| compound | functional | remark | harmonic free energy of adsorption at 10 Pa (200 °C) [eV] | harmonic free energy of adsorption at 10 Pa (300 °C) [eV] | harmonic free energy of adsorption at 10 Pa (400 °C) [eV] |
|---|---|---|---|---|---|
| CH3Br adsorbed on Mo(111) | rev-vdW-DF2 | this method missed its lab check on binding energies | 0.32 | 0.53 | 0.74 |